Computed values

amorphous multicomponent oxide with In, Ga and Zn cations in a mole ratio of 1:2:1, O atom (bonded to 1 In and 2 Ga; 3.41 Å from the defect) at interstitial H (charge +1; as a hydroxyl; nearest metals Ga at 2.4 Å, In at 2.6 Å, In at 2.7 Å, In at 2.9 Å and In at 3.0 Å)
functional: r²SCAN
remark: not checked against measurements; a learned potential made the glass; without the cell's charged background, about 0.2 eV higher per unit of positive charge; with the core hole its sign may differ
initial-state chemical shift of the O 1s binding energy from its mean in the defect-free film: -0.31 eV
O 1s binding energy shift in the initial-state approximation, relative to the same atom without the defect: 0.08 eV

non-polar orthorhombic HfO2 (space group Pbcn), in-plane lattice fixed to the polar phase's (111) plane at +3% biaxial strain, most stable orientation of this phase
functional: DFT-LDA
remark: not checked against measurements
pseudocubic lattice parameter, shortest axis: 4.968 Å
intermediate pseudocubic lattice constant: 5.151 Å
longest pseudocubic axis: 5.515 Å

gas-phase dissociative ionization e⁻ + W(vinyl)Cl5 → WCl5⁺ + C2H3 + 2 e⁻
functional: PBE0-D3(BJ)//ωB97X-D3(BJ)
remark: not checked against measurements
thermochemical reaction threshold ΔE(0 K): 9.96 eV

amorphous SiO2 of low density, one CH4 molecule, at one cell's bottleneck, in a ring of 9 Si and 9 O atoms, centred 2.6 Å from the nearest atom of the undisturbed glass, closest contact H to O 2.38 Å, at the transition state
functional: r2SCAN+rVV10
remark: the glass is a bond-switching model
molecular Bader charge: 0.01 e
longest molecular bond length: 1.089 Å
largest atomic displacement u_max (glass atoms only): 0.33 Å
glass-network distortion energy ΔE_dist: 0.15 eV